Computed values

| Compound | Space group | Case | Theory | Remark | Result |
|---|---|---|---|---|---|
| thortveitite-type In2Ge2O7 | C2/m | - | HSE06 | doubtful: two programs disagree under PBEsol | mean distance to the nearest neighbour 1.811 Å; shortest distance from O to its first shell of neighbours 1.721 Å; longest distance from O to its first shell of neighbours 1.752 Å |
| Zr4N3 | Cmmm | - | HSE06 | - | density of states within about 0.2 eV of the Fermi level 0.307 states/eV per atom |
| RuAs4 | C2221 | - | LDA | - | energy of formation -0.21 eV per atom |
| Ti4Ru5Al | P4/mmm | +1.2% uniaxial strain along [100] | PBEsol | - | volume 14.0 Å³ per atom |